* B1 AlN: PET-MAD-S 1.6+D3(BJ) (machine-learned potential) total energy per atom referenced to the wurtzite (B4) structure 122.8 meV/atom